Calculated properties

formula	symmetry	case	functional	remark	result
cubic TiC	-	+1.5% uniaxial strain along [001]	HSE03	-	average DOS within approximately ±0.2 eV of the Fermi level 0.105 states/eV per atom; strain energy 3.237 meV/atom; stress along the uniaxial loading direction (positive for tension) 6.901 GPa
Fe3VZr2	#166	-	HSE	doubtful	average DOS within approximately ±0.2 eV of the Fermi level 0.474 states/eV per atom; spin polarization near EF 44.25 %; maximum local spin moment 2.945 Bohr magnetons
Ta2CuSb3	#115	on the lattice of CuZr2Sb3	GGA-PBEsol	-	average DOS within approximately ±0.2 eV of the Fermi level 0.600 states/eV per atom
PbIr2Sc	#225	-	r2SCAN+SOC	-	average DOS within approximately ±0.2 eV of the Fermi level 0.386 states/eV per atom; maximum local spin moment 0.508 Bohr magnetons; maximum on-site orbital magnetic moment (absolute value) 0.067 Bohr magnetons